* monoclinic La4SeS3O4 (Cm), at 6 GPa: DFT-r2SCAN longest distance from Se to its first shell of neighbours 2.210 Å, change in volume -5.615 %
* monoclinic Nb2SnReSe8 (Cm), +2.25% uniaxial strain along [010]: r2SCAN+rVV10 longest distance from Se to its first shell of neighbours 2.735 Å, mean transverse strain -0.728 %
* C18H14O2Se2 (P-1), at 4 GPa: r2SCAN+D3(BJ) longest distance from Se to its first shell of neighbours 1.868 Å, change in volume -16.64 %
* SbSe2 (C2/m): HSE06+D3 (remark: doubtful: the result may have an error that comes from the set-up or the analysis) longest distance from Se to its first shell of neighbours 2.870 Å
* In5GaSe6 (Cm), +2% biaxial strain in the (001) plane: HSE06+D3 longest distance from Se to its first shell of neighbours 2.678 Å, strain normal to the (001) plane -1.501 %
* monoclinic arsenic monoselenide (AsSe) (P21/c), at 6 GPa: r2SCAN+D3(BJ) longest distance from Se to its first shell of neighbours 2.423 Å, change in volume -18.50 %
* monoclinic In3GaSe3S (Cm), +2% biaxial strain in the (100) plane: HSE06+D3 longest distance from Se to its first shell of neighbours 2.672 Å, strain normal to the (100) plane -1.412 %
* monoclinic Hf2TiSe6 (C2/m), -1% uniaxial strain along [010]: HSE06+D3 longest distance from Se to its first shell of neighbours 2.671 Å, mean transverse strain 0.133 %
* monoclinic HfSSe (C2/m), at 1.5 GPa: r2SCAN+D3(BJ) longest distance from Se to its first shell of neighbours 2.657 Å, change in volume -4.106 %
* monoclinic Ge6Se5Te (C2/m), +1.5% uniaxial strain along [100]: DFT-r2SCAN longest distance from Se to its first shell of neighbours 3.256 Å, mean transverse strain -0.413 %
* monoclinic Cu4Cd2Ge2SeSTe6 (Cm), +1.5% biaxial strain in the (001) plane: DFT-PBEsol longest distance from Se to its first shell of neighbours 2.659 Å, strain normal to the (001) plane -1.303 %
* monoclinic BiSbTe2Se2 (Cm): DFT-PBEsol (remark: doubtful: the cell's symmetry or starting geometry may have kept it from a lower structure) longest distance from Se to its first shell of neighbours 2.947 Å
* monoclinic TaPt3Se8 (C2/m), at 6 GPa: r2SCAN+D3(BJ) longest distance from Se to its first shell of neighbours 2.579 Å, change in volume -11.29 %
* triclinic Cd2Hg4Se3S3 (P1), -1% biaxial strain in the (010) plane: DFT-r2SCAN longest distance from Se to its first shell of neighbours 2.682 Å, strain normal to the (010) plane 1.093 %
* monoclinic gallium(III) selenide, +1% uniaxial strain along [001]: DFT-r2SCAN longest distance from Se to its first shell of neighbours 2.470 Å, mean transverse strain -0.236 %
* beta-SnSe (Cmcm), +3% biaxial strain in the (001) plane: r2SCAN+rVV10 longest distance from Se to its first shell of neighbours 3.026 Å, strain normal to the (001) plane -1.652 %
* monoclinic Sc5GeSeS4 (C2/m), +1.2% biaxial strain in the (010) plane: DFT-r2SCAN longest distance from Se to its first shell of neighbours 2.719 Å, strain normal to the (010) plane -0.368 %
* monoclinic hafnium triselenide (HfSe3) (P21/m), +2% uniaxial strain along [100]: HSE06+D3 longest distance from Se to its first shell of neighbours 2.898 Å, mean transverse strain -0.230 %
* monoclinic Al3GaSe6 (Cm), -1.5% biaxial strain in the (001) plane: DFT-HSE06 longest distance from Se to its first shell of neighbours 2.471 Å, strain normal to the (001) plane 0.652 %
* monoclinic Mg2HgZnSe3S (Cm), at 3 GPa: DFT-HSE06 longest distance from Se to its first shell of neighbours 2.644 Å, change in volume -4.807 %
* monoclinic C5H4N2Se2 (P21/m), at 1.5 GPa: r2SCAN+D3(BJ) longest distance from Se to its first shell of neighbours 1.887 Å, change in volume -6.604 %
* monoclinic C4H9NO4Se (Pc), at 3 GPa: r2SCAN+D3(BJ) longest distance from Se to its first shell of neighbours 1.932 Å, change in volume -11.75 %